Computed values

harmonic transition-state theory on optB88-vdW//rev-vdW-DF2 gives the surface reaction Mo((CH3)3CN)2(N(CH3)2)2* -> Mo((CH3)3CN)(N(CH3)2)2* + (CH3)3CN* on NH/Mo(321) at 9.0 NH per nm² (surface cell area 1.67 nm²) (remark: the same calculation in rev-vdW-DF2 missed its lab check on clean surfaces' barriers; the layer rearranges into a higher form than its reference, and a lower one may exist; it may split as it lands; the barrier may be far too high, as the path may not begin at the reactant's lowest pose; the search may have missed a lower arrangement of the layer; DFT didn't follow the whole path; may be too fast, as any rise to the separated fragments isn't counted) a log10 of the forward rate coefficient in s⁻¹ at 200 °C of -14.2, a log10 of the forward rate coefficient in s⁻¹ at 300 °C of -9.6 and a log10 of the forward rate coefficient in s⁻¹ at 400 °C of -6.3. r2SCAN molecular dynamics predicts that one impact of a neutral 25 eV Ar atom on single-layer WS2 nanosheet (perpendicular incidence, nominal impact point 0.1 Å from the midpoint of the top layer's widest interatomic gap, incidence axis 1.73 and 1.87 Å from S atoms in that layer, T_s = 0 K, depth zero at the host's topmost atom and increasing into the bulk) (remark: one trajectory, not a mean) has a depth of the impinging particle after 80.7 fs of simulation time of 0.28 angstrom, a depth of the impinging particle after 164.4 fs of simulation time of -0.32 angstrom, a depth of the impinging particle after 195.8 fs of simulation time of -1.65 angstrom, a depth of the impinging particle after 204.8 fs of simulation time of -2.31 angstrom and a depth of the impinging particle after 222.1 fs of simulation time of -3.61 angstrom. harmonic transition-state theory on rev-vdW-DF2 gives the dissociation of adsorbed CH3CH(CH3)OH into adsorbed CH3C(CH3)OH and H on CO-precovered Ru(0001) (9.8 CO per nm²) (surface cell area 1.02 nm²) (remark: this method missed its lab check on clean surfaces' barriers; the barrier may be too high, as the path starts above the reactants' lowest state; the barrier may be too low, as DFT didn't follow the whole path; any barrier to entering the layer is left out; may be too fast, as any rise to the separated fragments isn't counted) a log₁₀ of the reaction probability per gas-surface collision at 300 °C, without blocking by the layer of -4.9. r2SCAN ΔSCF on r2SCAN+rVV10 geometries predicts that a surface Hf atom (bonded to 7 O, and to Cl of the adsorbate; 3.8 Å below the adsorbate-free surface's top heavy atom) beside intact adsorbed BCl3 on amorphous HfO2 surface at a coverage of 6.7 F atoms per nm² (surface coverage 0.84 nm⁻²) (remark: its lab check passed, but had no case like this; one small patch, and a learned potential made the glass; the surface is metastable, as it has a lower form; less sure for a transition metal in a compound) has a Hf 4f7/2 CLS relative to the substrate component of 0.70 eV, an initial-state term of ΔE_B(Hf 4f7/2) relative to the substrate line of 0.76 eV and a Hf 4f7/2 XPS shift due to final-state effects, measured from the substrate's own peak of -0.06 eV. r2SCAN+rVV10 on rev-vdW-DF2 geometries predicts that an ordered monolayer of the phosphonic acid C7H9O3P (R-PO(OH)2 → RPO3H* + ½ H2, R = benzyl) on bare Rh(111) (4.6 molecules per nm², 2 per cell) (remark: not checked against measurements) has an energy of reaction per attached molecule starting from the unfunctionalised substrate and the gas (negative if downhill) of -2.03 eV and a substrate workfunction (WF) before SAM deposition of 5.25 eV. r²SCAN predicts that polar orthorhombic (Pca21) ZrO2 with Sn on 6.25% of the cation sites ((001) film at 0% biaxial strain, one quasi-random Zr30Sn2O64 cell, uniform polarization reversal through the tetragonal structure) (remark: not checked against measurements) has an activation barrier for ferroelectric switching of 42.9 meV per formula unit, a ΔE(reversed − initial), same dopant site occupancy of 1.3 meV per formula unit and a P_sp (half the switching charge along c) of 48.6 μC/cm2. LAK on r2SCAN geometries predicts that an O atom (bonded to 2 In and 2 Zn; 3.77 Å from the defect) at an O vacancy (charge +2; the missing O was bonded to 1 In and 3 Zn; nearest metals Zn at 2.2 Å, In at 2.2 Å, Zn at 2.3 Å, Zn at 2.3 Å and In at 2.8 Å) in amorphous In-Ga-Zn oxide (In:Ga:Zn = 5:1:3) (remark: such values missed their lab check; a learned potential made the glass; the sign means little, as η is near 1) has a ¹⁷O quadrupolar coupling constant C_Q of -1.65 MHz. r2SCAN+rVV10 predicts that the band of the O-H stretch of hydrogen-bonded OH bonded to Ga and In (one mode per cell) at the reacting site after the step O-H* + AlMe3 → O-AlMe2* + CH4 on amorphous InGaZnO4 surface carrying 6.9 × 10¹⁴ OH/cm² (cell area 1.2 nm²) (remark: such values missed their lab check in r2SCAN+rVV10; one small patch, and a learned potential made the glass; the product may have lower forms) has an ω_harm of 3444 cm⁻¹ and a harmonic frequency with H replaced by D of 2511 cm⁻¹.